Calculated properties

formula	symmetry	method	result
orthorhombic FeAgOF2	Pmma	r2SCAN+U	largest local moment 3.86 μ_B; Js 0.00 T; energy by which FM order is favored over the best competing order -244 meV per magnetic atom
chalcopyrite CuGaS2	I-42d	the RPA on formation and cohesion (on PBEsol's orbitals)	compound formation energy from RPA total energies -0.72 eV atom⁻¹; RPA cohesive energy 3.53 eV atom⁻¹
tetragonal FeMgF6	I4/mmm	r2SCAN+U	volume per atom 13.9 Å3/atom
cubic TaAg3S4	P-43m	r²SCAN	density 4.67 g/cm^3; ΔE vs. competing phases -25 meV/atom; E_coh 4.12 eV atom⁻¹